First-principles data

Compound	System	Functional	Remark	gas permeation barrier, taken as the maximum insertion energy along the easiest path through the glass with respect to the free gas [eV]	Overall diffusion barrier along the optimal minimum-energy path (MEP) through the glass, referenced to the lowest-energy site [eV]
organosilicate glass (SiCOH) with CH3/Si = 2/3 (Si27C18O45H54 model)	one HF molecule, at one cell's bottleneck, centred 2.19 Å from the nearest atom of the undisturbed glass, closest contact H to H 1.87 Å	rev-vdW-DF2 on r2SCAN+rVV10 geometries	not checked against measurements; the glass is a bond-switching model; a lower path may be missing	-0.15	0.41
low-density a-SiO2	one H2 molecule, at one cell's bottleneck, in a ring of 8 Si and 8 O atoms, centred 2.79 Å from the nearest atom of the undisturbed glass, closest contact H to O 2.58 Å	r2SCAN on r2SCAN+rVV10 geometries	not checked against measurements; the glass is a bond-switching model	0.02	0.07